DFT results

[r2SCAN meta-GGA] chalcopyrite ZnGeSb2 (I-42d), (116) surface: specific surface energy = 0.57 J m⁻²
[HSE06 hybrid DFT] KAgTa₂Si₄O₁₄ (Cmm2): calculated Eg = 5.12 eV
[r2SCAN with the coupling to phonons] Ba₃Ga₂Ge₄ (P31m): r2SCAN Sommerfeld coefficient = 19.36 mJ/(mol K²)
[HSE06 hybrid DFT] LaBiO₄ (Cmc2₁): E_f = -1.94 eV atom⁻¹
[r2SCAN+rVV10] MgTe (R-3m): magnetization M = 0.00 Bohr magnetons per atom
[r2SCAN+rVV10] CsCuMgTe₃ (Cmcm), (110) surface (remark: perhaps lowered by a distortion): specific surface energy = 0.25 J m⁻²
[r2SCAN+U] K₃CuO₂ (Pnnm): D_calc = 2.90 g/cm^3, energy relative to competing phases = 28 meV atom⁻¹
[r2SCAN+rVV10] InAl₄As₅ (C222₁): magnetization M = 0.00 Bohr magnetons per atom